Calculated properties

Formula & Space group & Functional & Remark & Magnetic moment [μ_B/atom] \\
\hline
NdPd4H4 & I4/m & r²SCAN+rVV10 & 4f moments left out & 0.0 \\